Simulation summary

We ran HSE06@PBE on SrCa3F8 [Pm-3m] and found that its computed Eg^dir is 9.321 eV.
We ran PBE0@PBE on Li2HfMoO6 [C2, #5] (-0.8% equibiaxial strain in (010)) and found that its computed Eg^dir is 5.237 eV.
When HfGe2SiO8 [C2, #5] is calculated with rSCAN, the computed Eg^dir is 4.843 eV.
When PbCdSe2 [R-3m, #166] is calculated with HSE06, the computed Eg^dir is 1.307 eV.
Experimentally, unstrained ZnSiAs2 (chalcopyrite, I-42d) has a smallest direct gap of 2.12 eV (300 K, A transition, pseudodirect material). We ran r2SCAN on chalcopyrite ZnSiAs2 (-2% equibiaxial strain in (001)) and found that its computed Eg^dir is 1.583 eV.
We ran BLYP on SnGeSi2O8 [Imm2] (+2% biaxial strain in the (010) plane) and found that its computed Eg^dir is 1.956 eV.
When Sr2TiSnO6 [P4mm, #99] is calculated with PBEsol, the computed Eg^dir is 3.347 eV.
When La2YAlO6 [P3m1, #156] is calculated with HSE06@PBE, the computed Eg^dir is 4.163 eV.